DFT-PBEsol run on LuOH [R-3m] finished: volume = 11 Å³/atom
DFT-HSE06 run on Hg3HfTi2N6 [C2/m] finished: volume = 14 Å³/atom